r²SCAN with semicore states gives an O atom (bonded to 3 In and 1 Zn at 2.03 to 2.31 Å) in amorphous InGaZnO4 (cooled at 3 K/ps) (defect-free, quenched sample 7) (remark: such values missed their lab check; a learned potential made the glass) a ¹⁷O QCC (C_Q) of -2.79 MHz.